DFT results

r2SCAN on r2SCAN+rVV10 geometries gives a Br atom (in AlBr; bonded to Al) of the adsorbed product of the step O-H* + O-AlBr2* → (O)2AlBr* + HBr (earlier: AlBr3 monomer binds at O-H and loses Br as HBr) on hydroxylated α-Al2O3(0001) surface with 15.3 bridging OH groups per nm² (coverage 0.73 per nm²) (remark: the product may have lower forms) a Bader charge on Br in the ground state of -0.82 e, a QTAIM charge of Br in the presence of the core hole, including the hole's charge of 0.04 e and a core-hole-induced increase in the adsorbate's Bader electron count (overestimates CT) of 0.13. r2SCAN gives a Br interstitial in molybdenum mononitride (space group Pnma) (most stable site, Br takes a site of N and pushes that atom out, Br next to 6 Mo and 8 N, host N displaced off the lattice sites) a Br Bader charge of -0.62 e and a Bader atomic volume of bromine of 15.2 Å^3.